Calculated properties

DFT-PBEsol run on CaBeO4 [#14] finished: mean distance between the beryllium site and the 6 closest atoms = 1.937 Å